DFT results

compound & symmetry & system & theory & nearest-neighbour distance d$_{NN}$ of Sr (neighbour: Te), charge 0 [Å] & Δr(Sr) from the lattice site, q = 0 [Å] \\
\hline
α-GeTe & R3m & Sr on Ge's site & HSE06 & 3.16 & 0.24 \\